| Compound | Case | Functional | Remark | Shortest nonbonded distance from P of the adsorbed species to H of the substrate surface [Å] | Maximum adsorption-induced P–H bond length change [Å] |
|---|---|---|---|---|---|
| PH3 on amorphous Si3N4 with fluorine at 4.3 per nm² and NH at 4.3 per nm² | intact molecule, surface coverage 0.86 nm^-2 | r2SCAN+rVV10 | one small patch, and a learned potential made the glass; the surface is metastable, as it has a lower form | 2.68 | -0.003 |